[PET-MAD-S 1.6 (machine-learned potential)] CaTiH6 in R-3m: formation energy = 0.0 eV per atom
[GGA-PBEsol] YCoIn in #12: lowest optical phonon at the zone centre (negative if imaginary) = 79.40 cm⁻¹